compound	symmetry	theory	spin-Hall conductivity (SHC) at the HSE06 level [ħ/e S/cm]	σSH (HSE06, spin ∥ spin current) [ħ/e S/cm]
Ta3Mo3N4	Amm2	HSE06, intrinsic part, bands filled at 300 K	-231	391